{"compound": "tetragonal KAgF2", "space_group": "#141", "system": "ion: K, by: vacancy, directions: 1", "method": "r²SCAN+rVV10 (on a learned potential's structures, which DFT didn't relax again where its forces were small, with any size correction from that potential's own relaxations)", "migration barrier for K by vacancies [eV]": 0.40}